Calculated properties

Formula  Symmetry  Method  Formation energy from the elements [eV/atom]
NbTa3Ti4Gd4Ca4O28  P2/m, monoclinic  r2SCAN meta-GGA  -3.46